{"formula": "Ca2IrGaO6 (calcium iridium gallium oxide)", "sg": "C2/m, monoclinic", "xc": "WC", "density of states within about 0.2 eV of the Fermi energy [states/eV per atom]": 0.542, "near-EF spin polarization [%]": -37.12, "maximum atom-resolved spin moment [μ_B]": 0.900}
{"formula": "MgPb2ZnTe4 (magnesium lead zinc telluride)", "sg": "P3m1, trigonal", "case": "on the lattice of MgHg2ZnTe4", "xc": "DFT-LDA", "calculated band gap [eV]": 0.00}